Calculated properties

crystal & system & theory & remark & lg(r_net / s⁻¹) per site, competing pathways excluded, T = 150 °C & lg(r_net / s⁻¹) per site, competing pathways excluded, T = 250 °C & lg(r_net / s⁻¹) per site, competing pathways excluded, T = 350 °C & lg(r_net / s⁻¹) per site, competing pathways excluded, T = 450 °C \\
\hline
amorphous Si3N4 slab with NH2 and NH densities of 4.3 and 4.3 nm⁻² bearing the N-MoCl4* species left when MoCl5 reacts with N-H* and gives off HCl & reaction MoCl4* + H2 → MoHCl3* + HCl, A = 1.16 nm², P = 10 Pa & transition-state theory on HSE06-D3(BJ)//r2SCAN+rVV10 & not checked against measurements; its edge-sharing tetrahedra may be unusually reactive; one patch of a glass that a learned potential made; the adsorbed by-product has given its proton to another atom; the precursor's own reaction is doubtful; the slab has a lower form & -9.6 & -7.3 & -5.8 & -4.7 \\
4H-SiC(0001), with one H on each top Si atom & reaction Si-H* + Hf(NMe2)4 → Si-Hf(NMe2)3* + HNMe2 (Hf(NMe2)4 = tetrakis(dimethylamido)hafnium), 0.98 nm² cell, gas at 10 Pa & transition-state theory on HSE06-D3(BJ)//r2SCAN+rVV10 & r2SCAN+rVV10 missed its lab check on sticking probabilities; from a constrained structure, not a true saddle; on the hexagonally stacked one of this polytype's two terraces; with estimated vibrations & -6.8 & -6.6 & -6.4 & -6.2 \\